Formula & Space group & Theory & Formation energy [eV/atom] \\
\hline
Mg2SeBr2 & P-3m1, #164 & r2SCAN+D4 & -1.7 \\